DFT results

Formula, Space group, System, Theory, Remark, Result
Hf2 Ni2 Ti1(001) surface, "Immm, no. 71", slab thickness = 8.4 Å, DFT-r2SCAN, -, N(E) within ~0.2 eV of E_F 1.290 states/eV per atom
Al1 Ge1 Ta4(100) surface, "I422, no. 97", slab thickness = 12.5 Å, r2SCAN+D3(BJ), -, N(E) within ~0.2 eV of E_F 0.647 states/eV per atom
V3GaC, Cmcm, "(110) surface, 11.3 Å film", DFT-HSE06, -, N(E) within ~0.2 eV of E_F 0.346 states/eV per atom
Al2 Co1 Si2, "C2/m, no. 12", -, HISS, -, N(E) within ~0.2 eV of E_F 0.218 states/eV per atom
In1 Mg7 Sn2(100) surface, "I4/mmm, no. 139", slab thickness = 4.8 Å, DFT-HSE06, -, N(E) within ~0.2 eV of E_F 0.450 states/eV per atom
Ga1 Mg1 Pd2 Sr1(100) surface, "I-4m2, no. 119", slab thickness = 4.2 Å, mBEEF, doubtful, N(E) within ~0.2 eV of E_F 0.448 states/eV per atom
Mo1 Ta3(110) surface, "Fm-3m, no. 225", slab thickness = 9.2 Å, DFT-r2SCAN, -, N(E) within ~0.2 eV of E_F 0.990 states/eV per atom
Ag1 Hf1 In1 Pd1, "F-43m, no. 216", -, r2SCAN+rVV10, -, N(E) within ~0.2 eV of E_F 0.356 states/eV per atom; average v_F 5.740 10⁵ m/s
Rh3In, I4/mmm, "(100) surface, 7.9 Å film", MS0, -, N(E) within ~0.2 eV of E_F 1.068 states/eV per atom
B1 Pd1 Pt2, "Cmcm, no. 63", -, mBEEF, -, N(E) within ~0.2 eV of E_F 0.477 states/eV per atom
Ag1 In1 Pd2 Sc4, "R-3m, no. 166", -, DFT-HSE06, -, N(E) within ~0.2 eV of E_F 0.512 states/eV per atom
Co2 Ti3(110) surface, "P4/mmm, no. 123", slab thickness = 8.3 Å, DFT-r2SCAN, doubtful: two programs disagree under PBEsol, N(E) within ~0.2 eV of E_F 0.703 states/eV per atom; largest atomic spin magnetic moment 1.342 Bohr magnetons